First-principles data

Calculations on ordered Sr0.5Ba0.5F2 (R-3m, No. 166) with DFT-PBEsol yield a direction-averaged n(0) of 1.535 and an extraordinary minus ordinary refractive index of 0.001.
With DFT-PBEsol, we obtain for HfGeO4 (I4_1/amd, No. 141) a direction-averaged n(0) of 2.086 and an extraordinary minus ordinary refractive index of 0.125.
With DFT-PBEsol, we obtain for SnGe2SiS8 (P-4) a direction-averaged n(0) of 2.447 and an extraordinary minus ordinary refractive index of 0.080.
With DFT-PBEsol, we obtain for Sr2CaSe3 (P-3m1, No. 164) a direction-averaged n(0) of 2.359 and an extraordinary minus ordinary refractive index of 0.003.
Calculations on CsLaSe2 (P-3m1) with DFT-PBEsol yield a direction-averaged n(0) of 2.333 and an extraordinary minus ordinary refractive index of -0.194.
Calculations on RbMgAgTe2 (I-4m2, No. 119) with DFT-PBEsol yield a direction-averaged n(0) of 2.521.
With DFT-r2SCAN, we obtain for KSnAlF6 (P1) a direction-averaged n(0) of 1.560.
Calculations on Al3PAs2 (P3m1) with DFT-PBEsol yield a direction-averaged n(0) of 3.019 and an extraordinary minus ordinary refractive index of -0.004.
Calculations on ScIn2AlN4 (I-4) with DFT-PBEsol yield a direction-averaged n(0) of 2.563.
Calculations on NaMg2AlSe4 (I-42m, No. 121) with DFT-PBEsol yield a direction-averaged n(0) of 2.182 and an extraordinary minus ordinary refractive index of 0.021.
With DFT-PBEsol, we obtain for InAsO4 (I4_1/a, No. 88) a direction-averaged n(0) of 2.198.
With DFT-PBEsol, we obtain for double perovskite Ba2MgTeO6 a direction-averaged n(0) of 2.024 and an extraordinary minus ordinary refractive index of 0.000.
With DFT-PBEsol, we obtain for SrGaAlS4 (P4/nbm) a direction-averaged n(0) of 2.283 and an extraordinary minus ordinary refractive index of 0.203.
With DFT-PBEsol, we obtain for ordered Ca2NCl0.5I0.5 (R-3m, No. 166) a direction-averaged n(0) of 2.304 and an extraordinary minus ordinary refractive index of -0.065.
With DFT-PBEsol, we obtain for Ca2PCl (R-3m, No. 166) a direction-averaged n(0) of 2.397.
Calculations on MgS2 (Pnnm) with DFT-PBEsol yield a direction-averaged n(0) of 2.384.
With DFT-PBEsol, we obtain for AgAlSiTe4 (I-4, No. 82) a direction-averaged n(0) of 3.287.
Calculations on RbBiSe2 (R-3m, No. 166) with DFT-PBEsol yield a direction-averaged n(0) of 3.046.
With DFT-PBEsol, we obtain for ZnSiN2 (I-42d, No. 122) (+2.4% biaxial strain in the (001) plane) a direction-averaged n(0) of 2.300 and an extraordinary minus ordinary refractive index of -0.044. Experiment gives ZnSiN2 (Pna21) a refractive index of 2.205 (film, at 676.4 nm, along c, TE max guided mode, assumed to be n_z).
Calculations on CsLuO2 (R-3m) with DFT-PBEsol yield a direction-averaged n(0) of 2.075 and an extraordinary minus ordinary refractive index of -0.057.
With DFT-PBEsol, we obtain for CsMg4P3 (P4/mmm, No. 123) a direction-averaged n(0) of 2.605.
Calculations on CaTa2O6 (P-31m, No. 162) with DFT-PBEsol yield a direction-averaged n(0) of 2.081 and an extraordinary minus ordinary refractive index of -0.375.
Calculations on Ag2GaBS4 (I-4) with DFT-PBEsol yield a direction-averaged n(0) of 2.788.
Calculations on HfPbSi2O8 (I-4m2, No. 119) with DFT-PBEsol yield a direction-averaged n(0) of 2.168.